DFT results

crystal & theory & TS Rh···C distance (bond cleavage) [Å] & absolute value of the transition-state imaginary frequency, frozen slab [1/cm] & q_Bader(ads) at the TS [e] & ΔE_ZPE‡ for the forward reaction [eV] \\
\hline
transfer of the cyclic CCHCHCHCH ligand from adsorbed Rh(cyclo[CCHCHCHCH])(CH₂CHCHCH₂) to the Rh(111) surface, giving Rh(CH₂CHCHCH₂)* and cyclo[CCHCHCHCH]* & rev-vdW-DF2 & 2.98 & 67 & -0.36 & -0.06 \\